DFT results

stannite Cu2ZnGeS4 was studied in DFT (PBEsol), where its reciprocal of the direction-averaged inverse hole effective mass equals 0.268 mₑ.